r2SCAN predicts that a Ga atom (with a share of the trapped electrons; neighbours O at 1.88, 1.91 and 1.93 Å; nearest metal Ga at 2.67 Å; 1.6 Å from the defect) at an O vacancy (charge 0; the missing O was bonded to 2 Ga and 1 Zn; nearest metals Ga at 1.6 Å, Ga at 1.7 Å, Zn at 2.6 Å, Ga at 3.3 Å and Zn at 3.5 Å) in low-density a-InGaZnO$_{4}$ (ρ = 5.24 g/cm³) (remark: not checked against measurements; a learned potential made the glass; with the core hole its sign may differ) has a Ga 1s binding energy shift in the initial-state approximation, relative to the Ga mean in the pristine film of 0.48 eV and an initial-state Ga 1s core-level shift (CLS) from the same atom's binding energy in the pristine structure of 0.04 eV.

r2SCAN on r2SCAN+rVV10 geometries gives Y_Al at the 180° (10$\bar{1}$0) domain wall in wurtzite AlN (IDB* zigzag inversion boundary, net charge 0 on the defect, defect density on the wall 1 per 185 Å², wall moving as a whole flat front) (remark: not checked against measurements) an energy barrier for the domain wall to step through the defect in the easier direction of 5.955 eV, an activation energy for the domain wall to step through the defect (harder direction) of 6.125 eV, a highest overall energy barrier for domain-wall motion past the defect in the easier direction of 6.092 eV, an overall activation energy for the domain wall to cross the defect, harder direction of 6.125 eV and a barrier to domain-wall motion in the defect-free reference, same wall area of 6.017 eV.

HSE06 gives wurtzite BeO with Zn on 4.17% of the cation sites (stress-free, one quasi-random Be46Zn2O48 cell) (remark: not checked against measurements) an a-axis length of 2.709 Å and a c of 4.397 Å.

dielectric-dependent r2SCAN hybrid on r2SCAN geometries predicts that O on N's site at the threading mixed (a+c) dislocation in GaN (P63mc) (Burgers vector 1/3⟨11-23⟩, line along [0001], glide plane (1-100), lowest core structure found, one defect per 10.4 Å of line) (remark: the same calculation in r2SCAN missed its lab check in Si; may not be converged with the cell's size) has a segregation energy to the dislocation for charge state +1, sign chosen so that positive means attraction of 1.40 eV.